Formula & Space group & System & Theory & Result \\
\hline
YHSe & P-62m & - & PBE & enthalpy of formation -1.3 eV per atom \\
TcBaSbF & P4/nmm & - & r2SCAN & enthalpy of formation -1.8 eV per atom \\
VCrSr2O6 & P4/mmm & - & r2SCAN+U & maximum local magnetic moment 2.12 Bohr magnetons; magnetic polarization J 0.00 T; magnitude of the spin polarisation P at the Fermi energy 0.0 %; ferromagnetic stabilization energy relative to the lowest competing magnetic order -110 meV per magnetic atom \\
Na2Si2S5 & Cmcm & - & r2SCAN & calculated smallest direct band-gap energy Eg,dir 3.97 eV \\
Co3BaO6 & P63/m & transition: Néel & r2SCAN linear response, mean field & mean-field Néel temperature T_N from linear-response theory 89 K \\
Na2ClO4F & Ima2 & - & DD-r2SCANH & minimum direct energy gap less the fundamental gap with the dielectric-dependent hybrid DD-r²SCANH 0.00 eV \\
AgSrP & P-6m2 & - & r2SCAN & crystallographic density Dx 5.31 g/cm3; cohesive energy Ec 3.53 eV per atom; total DOS at the Fermi energy 0.099 per eV per atom \\
BaRuO4 & P21 & - & r2SCAN & volume 16 Å³ per atom \\
Cs2SiSe3 & C2/m & - & r2SCAN & calculated band-gap energy 2.6 eV \\
InHg2AgSe4 & I-42m & - & r2SCAN+rVV10 & enthalpy of formation -0.4 eV per atom \\
Co2HgTe3 & R-3 & - & the learned potential PET-OMATPES, at its own relaxed structure and not DFT's & volume after relaxation with a machine learning potential 21.23 Å³ per atom; E_f (MLIP energies, MLIP-relaxed geometries) 0.000 eV per atom; MLIP energy above competing phases (MLIP-relaxed structures) 165 meV atom⁻¹ \\
Bi4Pb2Sb2Te11 & R3m & - & HSE06 & calculated band-gap energy 0.8 eV \\
Au3BaNaSb2 & R-3m & - & r2SCAN+rVV10 & crystallographic density Dx 8.35 g/cm3; cohesive energy Ec 3.48 eV per atom; total DOS at the Fermi energy 0.03 per eV per atom \\
VCrLi2O4 & C2/m & - & r2SCAN+U & ferromagnetic stabilization energy at fixed geometry -67.9 meV per magnetic atom; change in ferromagnetic stabilization energy per 1% increase in volume 4.06 meV per magnetic atom; ratio of local moment magnitudes in the ferromagnetic state to those in the antiferromagnetic state 1.03; volume change on going from antiparallel to parallel spin order 1.35 %; fraction of the energy advantage of antiparallel over parallel spins lost on a 1% increase in volume 6.0 %; stabilisation energy of antiparallel over parallel spin order on the same fixed structure 68 meV per magnetic atom \\
TiCaN2 & P2/c & temperature: 800 & PET-MAD & average coefficient of linear thermal expansion between 300 K and 800 K from MD simulations using a universal machine-learning potential 13.1 ppm/K; thermal expansion anisotropy (max − min over the cell axes) from 300 K to 800 K in MD with a universal interatomic potential 2.7 ppm/K \\
Mn2Na3SbO6 & C2/m & - & HSE06 & calculated band-gap energy 2.7 eV \\